Compound, System, Functional, Remark, Result
"P21/c ZrO2 co-doped with 12.5% La and 6.25% Ge on the cation sublattice, charge-compensated by vacancies on 3.12% of O sites", "zero external stress, random alloy modelled by one Zr26La4Ge2O62 SQS", PBEsol, not checked against measurements, ε∞ (mean) 5.16
clean (11-20) surface of AlN, "reaction Al(CH3)3(g) → Al(CH3)2* + CH3* (dissociative adsorption; Al(CH3)2 goes to the N atom and CH3 to the Al atom) at two bonded surface atoms (bare Al and bare N), in-plane supercell area 1.07 nm²", r2SCAN+rVV10, not checked against measurements, "adsorption energy prior to reaction, negative for binding -3.02 eV"
amorphous Ga-Zn-O with Ga:Zn = 1:2, "Zn atom (bonded to 3 O; to 4 O without the defect; 2.36 Å from the defect) at an O vacancy (charge +2; the missing O was bonded to 1 Ga and 3 Zn; nearest metals Ga at 2.1 Å, Zn at 2.2 Å, Zn at 2.4 Å, Zn at 3.1 Å and Zn at 3.1 Å)", r2SCAN, "not checked against measurements; a learned potential made the glass; without the cell's charged background, about 0.2 eV higher per unit of positive charge; with the core hole its sign may differ", initial-state chemical shift of the Zn 1s binding energy from its mean in the defect-free film 0.79 eV; change in the atom's initial-state Zn 1s binding energy on introducing the defect 0.83 eV
gaseous PH2(SiH3)⁻, "doublet, anion of: (silyl)phosphine", ωB97X-D3(BJ), the ion is at best metastable, distance from the phosphorus centre to a ligand hydrogen atom 1.420 Å; P–Si distance 2.536 Å; H–P–H angle 93 deg; hydrogen–phosphorus–silicon angle 96 deg